Computed values

Within r2SCAN meta-GGA, La2YCo (Pnma) is found to have an average Bader charge of La of 0.52 e, an average Bader charge of Y of 0.89 e and an average Bader charge of Co of -1.93 e. Fe2V4O13 (P21/c) was studied in r²SCAN+U, where its maximum local spin magnetic moment μ<sub>spin</sub> within a sphere equals 4.00 Bohr magnetons and its energy change from the most favourable altermagnetic order to the most favourable competing order equals -3.5 meV per magnetic atom. Ga<sub>6</sub>In (No. 125) was studied in r2SCAN meta-GGA, where its zz component of the In electric-field-gradient tensor in its principal axis system equals -0.90 ×10²¹ V/m², its asymmetry parameter of the electric field gradient at In equals 0.00, its In quadrupolar coupling magnitude equals 16.8 MHz and its highest NQR transition frequency for In equals 2.80 MHz. BaPb2S3 (Immm) was studied in r²SCAN shifted to the HSE06 gap + SOC, where its refractive index along the a axis at 589 nm equals 3.68, its n<sub>b</sub>(589 nm) equals 4.03 and its c-axis refractive index at 589 nm equals 3.58. Rb<sub>2</sub>KC<sub>2</sub>O<sub>6</sub> (No. 12) was studied in r2SCAN meta-GGA, where its electronic DOS at the Fermi energy equals 0.79 per eV per atom. Within HSE06 hybrid DFT, PuCeNa<sub>2</sub>Br<sub>8</sub> (No. 10) is found to have a theoretical minimum direct band gap of 3.47 eV. Ga<sub>5</sub>Cu<sub>2</sub>Sc<sub>5</sub> (No. 12) was studied in r2SCAN meta-GGA, where its electronic DOS at the Fermi energy equals 0.42 per eV per atom. Within r2SCAN meta-GGA, Fe2CuAl (I4/mmm) is found to have a cell volume per atom of 12.2 A^3/atom. Within r2SCAN meta-GGA, InAuMgCa (No. 12) is found to have a L* of 81, a CIELAB a* of 0.00, a CIELAB b* (+ yellow, − blue) of -3 and a CIE 1976 a,b chroma of 3. GaPtPdNi (No. 216) was studied in r2SCAN meta-GGA, where its L* equals 74, its CIELAB a* equals 0.00, its CIELAB b* (+ yellow, − blue) equals -6 and its CIE 1976 a,b chroma equals 6. RbCuMn2Cl8 (P-3) was studied in r²SCAN+U+rVV10, where its effective mass of electrons in the (001) plane equals 2.1 m_e and its effective electron mass in the c direction equals 1.2 m_e. Within r2SCAN meta-GGA, Ga<sub>4</sub>PdNiSc<sub>2</sub> (No. 38) is found to have a cell volume per atom of 16.1 A^3/atom. Within r²SCAN+rVV10, NH4CaBr3 (Pnma) is found to have a hull distance of 0.0 meV per atom, an E<sub>coh</sub> per atom of 3.48 eV/atom and a crystal density of 3.06 g/cm^3. IrPtBa<sub>2</sub>N<sub>2</sub> (No. 47) was studied in r2SCAN meta-GGA, where its mean Ba Bader volume equals 24.1 Å³, its mean Pt Bader volume equals 25.9 Å³, its mean Ir Bader volume equals 26.2 Å³ and its mean N Bader volume equals 12.4 Å³. Within r²SCAN+rVV10, ScCuRbCl<sub>6</sub> (No. 5) is found to have a N<sub>V</sub> (300 K) of 1.3e+21 cm^-3, an energy offset ΔE to the next same-spin valence band of 0.26 eV and an energy distance to the opposite-spin VBM of 0.01 eV. Within r2SCAN meta-GGA, Cr<sub>3</sub>Mo<sub>3</sub>B<sub>4</sub> (No. 38) is found to have a first-neighbor distance r(B–B) of 1.81 angstrom, a closest Cr–B contact distance of 2.25 angstrom and a closest Mo–B contact distance of 2.31 angstrom.